We ran PBEsol on monoclinic CdPbS2 (C2/m) (remark: doubtful: the cell and its end members may not have kept one structure) and found that its energy of mixing from PbS and CdS in the Fm-3m structure is 19.67 meV/atom.